Simulation summary

Ce<sub>2</sub>Tl<sub>3</sub>RbSe<sub>6</sub> [No. 12] by r2SCAN+rVV10 → average Rb Bader charge 0.78 e, average Tl Bader charge 0.56 e, average Ce Bader charge 1.82 e, average Se Bader charge -1.02 e
Be(IO3)2 [C2/c] by r2SCAN+rVV10 → average Be Bader charge 1.77 e, average I Bader charge 2.73 e, average O Bader charge -1.21 e
NiCaSi [No. 14] by DFT (r2SCAN) → average Ca Bader charge 1.38 e, average Ni Bader charge -0.93 e, average Si Bader charge -0.45 e
Ti<sub>6</sub>Mn<sub>2</sub>Sr<sub>7</sub>BaO<sub>24</sub> [No. 38] by r2SCAN+U → average Ba Bader charge 1.56 e, average Sr Bader charge 1.63 e, average Mn Bader charge 2.02 e, average Ti Bader charge 2.37 e, average O Bader charge -1.30 e
Tl<sub>5</sub>IF<sub>8</sub> [No. 82] by DFT (r2SCAN) → average Tl Bader charge 0.83 e, average I Bader charge 1.87 e, average F Bader charge -0.75 e
SrNiRhAl5 [Imm2] by DFT (r2SCAN) → average Sr Bader charge 1.34 e, average Ni Bader charge -3.49 e, average Rh Bader charge -4.03 e, average Al Bader charge 1.23 e
ReRbCl<sub>6</sub> [No. 148] by r2SCAN+rVV10 → average Rb Bader charge 0.89 e, average Re Bader charge 1.99 e, average Cl Bader charge -0.48 e
AlNi<sub>2</sub> [No. 62] by DFT (r2SCAN) → average Ni Bader charge -0.98 e, average Al Bader charge 1.97 e
LaPd9Au3 [C2/m] by DFT (r2SCAN) → average La Bader charge 1.77 e, average Pd Bader charge -0.11 e, average Au Bader charge -0.27 e
MoTi<sub>4</sub>Sr<sub>5</sub>O<sub>15</sub> [No. 65] by r2SCAN+U → average Sr Bader charge 1.63 e, average Ti Bader charge 2.37 e, average Mo Bader charge 2.35 e, average O Bader charge -1.33 e
Sc<sub>15</sub>C<sub>19</sub> [No. 128] by DFT (r2SCAN) → average Sc Bader charge 1.73 e, average C Bader charge -1.36 e
Bi<sub>2</sub>IrCoZr<sub>2</sub> [No. 6] by DFT (r2SCAN) → average Zr Bader charge 1.57 e, average Co Bader charge -0.91 e, average Ir Bader charge -1.66 e, average Bi Bader charge -0.29 e